Calculated properties

Crystal; Symmetry; Case; Method; avg. distance from In to its 12 NNs [Å]
Ag5CuInSn; Pmm2; (1+1) SL; DFT (PBE); 2.982